Calculated properties

SevenNet-l3i5 (machine-learned potential) gives monoclinic SrTa<sub>2</sub>S<sub>5</sub>O (#8) (+1% uniaxial strain along [001]) a mean atomic volume of 22.8 A^3/atom.

PET-OMAD-S (machine-learned potential) gives monoclinic ordered Ba<sub>0.5</sub>Sr<sub>0.5</sub>SnTe<sub>2</sub> (#10) a mean atomic volume of 35.4 A^3/atom.

GFN1-xTB (tight binding) gives trigonal ordered In<sub>0.5</sub>Al<sub>0.5</sub>P (#156) (at 2 GPa) a mean atomic volume of 23.2 A^3/atom.

PBEsol gives trigonal CaAg<sub>2</sub>S<sub>2</sub> (#164) a mean atomic volume of 19.8 A^3/atom.